ordered V3Mo0.5W1.5 (#38); SG4; density of electronic states g(E) within roughly 0.2 eV on either side of the Fermi level: 0.997 states/eV per atom
NiCu2Al (#123); DFT (PBEsol); density of electronic states g(E) within roughly 0.2 eV on either side of the Fermi level: 0.455 states/eV per atom; Fermi velocity averaged over the Fermi surface: 5.468 10⁵ m/s; G_Hill: 66.14 GPa; Young's modulus E in the Hill approximation: 175.7 GPa; C11: 212.4 GPa; C12: 163.1 GPa
PtAg (#187); vdW-DF3-opt1; density of electronic states g(E) within roughly 0.2 eV on either side of the Fermi level: 0.409 states/eV per atom; Fermi velocity averaged over the Fermi surface: 8.586 10⁵ m/s
Ba2AuTlO4 (#123); SCAN; density of electronic states g(E) within roughly 0.2 eV on either side of the Fermi level: 0.035 states/eV per atom
Ta2Mo (#12); r2SCAN meta-GGA; density of electronic states g(E) within roughly 0.2 eV on either side of the Fermi level: 0.927 states/eV per atom; Fermi velocity averaged over the Fermi surface: 4.845 10⁵ m/s; Drude plasma energy ħω_p averaged over directions: 6.718 eV; direction-averaged ρλ: 6.853 10⁻¹⁶ Ω m²
ZrAuAl (#194), uniaxially strained by -1.5% along [11-20]; r2SCAN meta-GGA; density of electronic states g(E) within roughly 0.2 eV on either side of the Fermi level: 0.576 states/eV per atom; ΔE vs. the undeformed cell: 2.045 meV atom⁻¹; uniaxial tensile stress (negative in compression): -2.772 GPa
RuRh2Pt (#119), uniaxially strained by +1.5% along [001]; mBEEF; density of electronic states g(E) within roughly 0.2 eV on either side of the Fermi level: 1.105 states/eV per atom; Fermi velocity averaged over the Fermi surface: 4.724 10⁵ m/s; ΔE vs. the undeformed cell: 2.919 meV atom⁻¹; uniaxial tensile stress (negative in compression): 5.188 GPa
Ta3In (#123), [001] axis strained by +2.4%, remaining dimensions unchanged; r2SCAN meta-GGA; density of electronic states g(E) within roughly 0.2 eV on either side of the Fermi level: 0.526 states/eV per atom; Fermi velocity averaged over the Fermi surface: 4.024 10⁵ m/s; Drude plasma energy ħω_p averaged over directions: 3.888 eV; bare in-plane plasma frequency ωp,ab: 4.352 eV; unscreened plasma frequency along c: 2.730 eV; direction-averaged ρλ: 16.64 10⁻¹⁶ Ω m²